CsNaZrSe3 [Cmcm] was studied in HSE06 hybrid DFT, where its computed band gap equals 2.24 eV.

Within r2SCAN meta-GGA, monoclinic Sc₂VC₂ [C2/c] is found to have an interband ε2 (0.5 eV) of 40, an interband ε2 (0.75 eV) of 34, an interband ε2 (1 eV) of 23, an interband ε2 (1.25 eV) of 16, an interband ε2 (1.5 eV) of 11 and an interband ε2 (2 eV) of 8.5.

Ca2Ag12Ga5 [R-3m] was studied in r2SCAN meta-GGA, where its plasma frequency equals 3.98 eV, its rms Fermi velocity equals 6.94 ×10⁵ m/s, its resistivity times mean free path equals 23.2 ×10⁻¹⁶ Ω m², its lowest plasma frequency equals 3.80 eV, its highest plasma frequency equals 4.31 eV and its resistivity times mean free path along best axis equals 20.5 ×10⁻¹⁶ Ω m².

Within r2SCAN+U, cubic BaFeO3 [Pm-3m] is found to have a permittivity at 633 nm (ε1) of 1.9 and a permittivity at 633 nm (ε2) of 6.2.